Calculated properties

orthorhombic Mn2Pt5Ge (Pbam, No. 55) / r2SCAN+rVV10 / max. atomic moment: 4.13 μ_B / μ0M: 0.00 T / unsigned degree of spin polarisation at EF: 0.00 % / energy of the lowest non-ferromagnetic order relative to the ferromagnetic state: -45 meV per magnetic atom
triclinic V6O11 (P-1, No. 2) / r2SCAN+rVV10 / max. atomic moment: 1.24 μ_B / μ0M: 0.55 T / unsigned degree of spin polarisation at EF: 100 % / energy of the lowest non-ferromagnetic order relative to the ferromagnetic state: 13 meV per magnetic atom